cubic V₆RhAl (Pm-3) / r2SCAN / plasma frequency: 2.88 eV / rms Fermi velocity: 2.17 ×10⁵ m/s / resistivity times mean free path: 14.5 ×10⁻¹⁶ Ω m²